DFT results

Compound  Symmetry  Method  Remark  Energy relative to the composition-weighted average of LiNbO3 and NaNbO3 in their C2/c forms [meV atom⁻¹]
monoclinic Nb2LiNaO6  C2/c  DFT (LDA)  doubtful: it includes the strain energy of another functional's geometry  -9.240